Computed values

Calculations on SrTi₂Si₂ (space group #139) with r2SCAN yield a formation energy of -0.50 eV/atom.

With r2SCAN, we obtain for Ta₂V₄InSn (space group #123) a formation energy of -0.10 eV/atom.